Simulation summary

According to ωB97M-V/SMD//B3LYP-D4, the seventh transition state in the aqueous cleavage of the Si-N bond of Si(NH2)3-NHSi(NH2)3 (a cluster model of silicon nitride) by HF with H3O⁺ (3 further explicit waters, etchant at 1 mol/L, its parts already together, associative path; at this point: H transfer) has a Si-N WBO (bond to leaving group) of 0.47, a net atomic charge of the silicon centre from intrinsic atomic orbitals of 1.78 e and an intrinsic atomic orbital (IAO) charge of the departing nitrogen of -0.95 e.
At the ωB97M-V/SMD//B3LYP-D4 level, Si(OSiH3)3-NHSiH3(aq) (prior to attack on the bond marked by the dash) shows a Si-N WBO (bond to leaving group) of 0.79, a net atomic charge of the silicon centre from intrinsic atomic orbitals of 1.90 e, an intrinsic atomic orbital (IAO) charge of the departing nitrogen of -1.20 e, a highest occupied molecular orbital (HOMO) energy of -9.997 eV and an E_LUMO (possibly a diffuse state) of 0.778 eV.
At the ωB97M-V/SMD//B3LYP-D4 level, the third intermediate in the aqueous cleavage of the Si-N bond of Si(OH)3-NHSiF3 (a cluster model of silicon nitride) by HF2⁻ (3 further explicit waters, etchant at 1 mol/L, associative path; at this point: adduct) shows a Si-N WBO (bond to leaving group) of 0.32, a net atomic charge of the silicon centre from intrinsic atomic orbitals of 1.91 e, an intrinsic atomic orbital (IAO) charge of the departing nitrogen of -1.02 e and a Wiberg index of the Si–F bond just formed of 0.54.
At the ωB97M-V/SMD//B3LYP-D4 level, the seventh transition state in the aqueous cleavage of the Si-N bond of Si(NH2)2F-NHSiH3 (a cluster model of silicon nitride) by HF (6 further explicit waters, etchant at 1 mol/L, associative path; at this point: Si-N breaks) shows a Si-N WBO (bond to leaving group) of 0.14, a net atomic charge of the silicon centre from intrinsic atomic orbitals of 1.87 e and an intrinsic atomic orbital (IAO) charge of the departing nitrogen of -0.98 e.
According to ωB97M-V/SMD//B3LYP-D4, the first transition state in the aqueous cleavage of the Si-N bond of SiF3-N(SiH3)2 (a cluster model of silicon nitride) by HF with HCl (3 further explicit waters, etchant at 1 mol/L, its parts already together, associative path; at this point: Si-F forms) has a Si-N WBO (bond to leaving group) of 0.81, a net atomic charge of the silicon centre from intrinsic atomic orbitals of 2.02 e, an intrinsic atomic orbital (IAO) charge of the departing nitrogen of -1.35 e and a Wiberg bond index (WBI) for the incipient Si–F bond of 0.14.
At the ωB97M-V/SMD//B3LYP-D4 level, the first transition state in the aqueous cleavage of the Si-N bond of Si(NHSiH3)(NH2)2-NH2 (a cluster model of silicon nitride) by F⁻ (3 further explicit waters, etchant at 1 mol/L, associative path; at this point: Si-F forms) shows a Si-N WBO (bond to leaving group) of 0.70, a net atomic charge of the silicon centre from intrinsic atomic orbitals of 1.73 e, an intrinsic atomic orbital (IAO) charge of the departing nitrogen of -1.01 e and a Wiberg bond index (WBI) for the incipient Si–F bond of 0.15.
At the ωB97M-V/SMD//B3LYP-D4 level, the intermediate in the aqueous cleavage of the Si-N bond of SiH3-NHSiH3 (a cluster model of hydrogen-rich nitride or polysilazane) by OH⁻ (3 further explicit waters, etchant at 1 mol/L, associative path; at this point: adduct) shows a Si-N WBO (bond to leaving group) of 0.72, a net atomic charge of the silicon centre from intrinsic atomic orbitals of 0.98 e, an intrinsic atomic orbital (IAO) charge of the departing nitrogen of -1.16 e and a Wiberg index of the Si–O bond just formed of 0.40.
At the ωB97M-V/SMD//B3LYP-D4 level, the third transition state in the aqueous cleavage of the Si-N bond of SiF3-NHSiH3 (a cluster model of silicon nitride) by water (helped by NH4⁺) (3 further explicit waters, etchant at 1 mol/L, associative path; at this point: H transfer) shows a Si-N WBO (bond to leaving group) of 0.62, a net atomic charge of the silicon centre from intrinsic atomic orbitals of 1.98 e and an intrinsic atomic orbital (IAO) charge of the departing nitrogen of -1.08 e.
According to ωB97M-V/SMD//B3LYP-D4, the intermediate in the aqueous cleavage of the Si-N bond of Si(NHSiH3)3-NH2 (a cluster model of silicon nitride) by two HF (3 further explicit waters, etchant at 1 mol/L, its parts already together, associative path; at this point: adduct) has a Si-N WBO (bond to leaving group) of 0.44, a net atomic charge of the silicon centre from intrinsic atomic orbitals of 1.75 e, an intrinsic atomic orbital (IAO) charge of the departing nitrogen of -0.77 e and a Wiberg index of the Si–F bond just formed of 0.43.
According to ωB97M-V/SMD//B3LYP-D4, the first transition state in the aqueous cleavage of the Si-N bond of Si(SiH3)(NH2)2-NHSiH3 (a cluster model of silicon-rich nitride) by acid hydrolysis with H3O⁺ (3 further explicit waters, etchant at 1 mol/L, associative path; at this point: Si-O forms) has a Si-N WBO (bond to leaving group) of 0.84, a net atomic charge of the silicon centre from intrinsic atomic orbitals of 1.33 e, an intrinsic atomic orbital (IAO) charge of the departing nitrogen of -1.17 e and a Wiberg bond index (WBI) for the incipient Si–O bond of 0.12.
According to ωB97M-V/SMD//B3LYP-D4, the second intermediate in the aqueous cleavage of the Si-N bond of Si(NHSiH3)2F-NHSiH3 (a cluster model of silicon nitride) by two HF (3 further explicit waters, etchant at 1 mol/L, its parts already together, associative path; at this point: adduct) has a Si-N WBO (bond to leaving group) of 0.51, a net atomic charge of the silicon centre from intrinsic atomic orbitals of 1.83 e and an intrinsic atomic orbital (IAO) charge of the departing nitrogen of -0.94 e.
According to ωB97M-V/SMD//B3LYP-D4, the first transition state in the aqueous cleavage of the Si-N bond of SiH-NH at a corner of the cage Si4(NH)6, whose other corners bear H (a cluster model of silicon nitride) by F⁻ (3 further explicit waters, etchant at 1 mol/L, associative path; at this point: Si-F forms) has a Si-N WBO (bond to leaving group) of 0.73, a net atomic charge of the silicon centre from intrinsic atomic orbitals of 1.46 e, an intrinsic atomic orbital (IAO) charge of the departing nitrogen of -1.17 e and a Wiberg bond index (WBI) for the incipient Si–F bond of 0.14.
According to ωB97M-V/SMD//B3LYP-D4, the fifth transition state in the aqueous cleavage of the Si-N bond of Si(NH2)3-N(CH3)SiH3 (a cluster model of SiCN) by water (helped by H3PO4) (3 further explicit waters, etchant at 1 mol/L, associative path; at this point: 2 H transfers) has a Si-N WBO (bond to leaving group) of 0.67, a net atomic charge of the silicon centre from intrinsic atomic orbitals of 1.70 e and an intrinsic atomic orbital (IAO) charge of the departing nitrogen of -1.01 e.
According to ωB97M-V/SMD//B3LYP-D4, the first intermediate in the aqueous cleavage of the Si-N bond of Si(NH2)2F-NH2 (a cluster model of silicon nitride) by F⁻ (3 further explicit waters, etchant at 1 mol/L, associative path; at this point: adduct) has a Si-N WBO (bond to leaving group) of 0.80, a net atomic charge of the silicon centre from intrinsic atomic orbitals of 1.79 e, an intrinsic atomic orbital (IAO) charge of the departing nitrogen of -1.05 e and a Wiberg index of the Si–O bond just formed of 0.38.
At the ωB97M-V/SMD//B3LYP-D4 level, the fourth transition state in the aqueous cleavage of the Si-N bond of Si(NH2)F2-NHSiH3 (a cluster model of silicon nitride) by F⁻ (3 further explicit waters, etchant at 1 mol/L, associative path; at this point: Si-F forms) shows a Si-N WBO (bond to leaving group) of 0.69, a net atomic charge of the silicon centre from intrinsic atomic orbitals of 1.89 e, an intrinsic atomic orbital (IAO) charge of the departing nitrogen of -1.21 e and a Wiberg bond index (WBI) for the incipient Si–F bond of 0.15.
According to ωB97M-V/SMD//B3LYP-D4, the second transition state in the aqueous cleavage of the Si-N bond of Si(NH2)-NH at a corner of the cage Si4(NH)6, whose other corners bear H (a cluster model of silicon nitride) by water (helped by H3PO4) (3 further explicit waters, etchant at 1 mol/L, associative path; at this point: Si-N breaks and H transfer) has a Si-N WBO (bond to leaving group) of 0.26, a net atomic charge of the silicon centre from intrinsic atomic orbitals of 1.72 e and an intrinsic atomic orbital (IAO) charge of the departing nitrogen of -0.97 e.
According to ωB97M-V/SMD//B3LYP-D4, the sixth transition state in the aqueous cleavage of the Si-N bond of SiF3-N(SiH3)2 (a cluster model of silicon nitride) by water (helped by F⁻) (3 further explicit waters, etchant at 1 mol/L, associative path; at this point: Si-N breaks) has a Si-N WBO (bond to leaving group) of 0.27, a net atomic charge of the silicon centre from intrinsic atomic orbitals of 2.02 e and an intrinsic atomic orbital (IAO) charge of the departing nitrogen of -1.13 e.
According to ωB97M-V/SMD//B3LYP-D4, the third transition state in the aqueous cleavage of the Si-N bond of Si(NHSiH3)3-NH2 (a cluster model of silicon nitride) by H2SO4 (3 further explicit waters, etchant at 1 mol/L, its parts already together, associative path; at this point: Si-N breaks) has a Si-N WBO (bond to leaving group) of 0.05, a net atomic charge of the silicon centre from intrinsic atomic orbitals of 1.78 e and an intrinsic atomic orbital (IAO) charge of the departing nitrogen of -0.87 e.
According to ωB97M-V/SMD//B3LYP-D4, the intermediate state in Si-N bond cleavage by HF2⁻(aq) in SiCN represented by the cluster Si(OH)3-NHSi(CH3)3 (3 further explicit waters, etchant at 1 mol/L, associative path; at this point: adduct) has a Si-N WBO (bond to leaving group) of 0.43, a net atomic charge of the silicon centre from intrinsic atomic orbitals of 1.89 e, an intrinsic atomic orbital (IAO) charge of the departing nitrogen of -0.93 e and a Wiberg index of the Si–F bond just formed of 0.50.
According to ωB97M-V/SMD//B3LYP-D4, the first intermediate in the aqueous cleavage of the Si-N bond of Si(NH2)2(OH)-NHSiH3 (a cluster model of silicon nitride) by H3PO4 with H3O⁺ (3 further explicit waters, etchant at 1 mol/L, its parts already together, associative path; at this point: adduct) has a Si-N WBO (bond to leaving group) of 0.80, a net atomic charge of the silicon centre from intrinsic atomic orbitals of 1.80 e and an intrinsic atomic orbital (IAO) charge of the departing nitrogen of -1.18 e.
At the ωB97M-V/SMD//B3LYP-D4 level, the first intermediate in the aqueous cleavage of the Si-N bond of Si(NH2)3-NHSiH3 (a cluster model of silicon nitride) by acetic acid (3 further explicit waters, etchant at 1 mol/L, associative path; at this point: adduct) shows a Si-N WBO (bond to leaving group) of 0.72, a net atomic charge of the silicon centre from intrinsic atomic orbitals of 1.71 e, an intrinsic atomic orbital (IAO) charge of the departing nitrogen of -1.18 e and a Wiberg index of the Si–O bond just formed of 0.54.
At the ωB97M-V/SMD//B3LYP-D4 level, the second intermediate minimum on the reaction path for Si–N bond rupture by H2O with H3PO4 assistance in the water-solvated SiN_x model cluster Si(NH2)3-N(SiH3)2 (3 further explicit waters, etchant at 1 mol/L, associative path; at this point: adduct) shows a Si-N WBO (bond to leaving group) of 0.69, a net atomic charge of the silicon centre from intrinsic atomic orbitals of 1.73 e, an intrinsic atomic orbital (IAO) charge of the departing nitrogen of -1.33 e and a Wiberg index of the Si–O bond just formed of 0.73.
According to ωB97M-V/SMD//B3LYP-D4, the fourth transition state in the aqueous cleavage of the Si-N bond of Si(NH2)3-N(CH3)SiH3 (a cluster model of SiCN) by OH⁻ (3 further explicit waters, etchant at 1 mol/L, associative path; at this point: Si-N breaks and 2 H transfers) has a Si-N WBO (bond to leaving group) of 0.31, a net atomic charge of the silicon centre from intrinsic atomic orbitals of 1.72 e and an intrinsic atomic orbital (IAO) charge of the departing nitrogen of -0.79 e.
According to ωB97M-V/SMD//B3LYP-D4, the fifth intermediate in the aqueous cleavage of the Si-N bond of Si(NH2)2F-NHSiH3 (a cluster model of silicon nitride) by H3PO4 (1 further explicit water, etchant at 1 mol/L, associative path; at this point: adduct) has a Si-N WBO (bond to leaving group) of 0.45, a net atomic charge of the silicon centre from intrinsic atomic orbitals of 1.82 e and an intrinsic atomic orbital (IAO) charge of the departing nitrogen of -0.92 e.